{"compound": "CH3C(O)O* → CH2C(O)O* + H* on Co(0001)", "method": "optB88-vdW//rev-vdW-DF2", "remark": "the same calculation in rev-vdW-DF2 missed its lab check", "activation barrier from the adsorbed reactant [eV]": 1.34}
{"compound": "SiH2Cl* → SiH2* + Cl* on W(110)", "method": "optB88-vdW//rev-vdW-DF2", "remark": "the same calculation in rev-vdW-DF2 missed its lab check", "activation barrier from the adsorbed reactant [eV]": 0.27}
{"compound": "the reaction CH3I* → CH3* + I* on Mo/N-terminated β-Mo2N(001)", "method": "optB88-vdW//rev-vdW-DF2", "remark": "the same calculation in rev-vdW-DF2 missed its lab check", "activation barrier from the adsorbed reactant [eV]": 0.24, "energy of the transition state relative to the gas-phase reactant [eV]": -0.92}
{"compound": "CH3CH2CH2CH2* → CH3CH2CH2CH* + H* on Ir(211)", "method": "RPBE//rev-vdW-DF2", "activation barrier from the adsorbed reactant [eV]": 0.08}